crystal; method; remark; N(E) within ~0.2 eV of E_F [states/eV per atom]
L11 NiCu; WC; doubtful; 0.845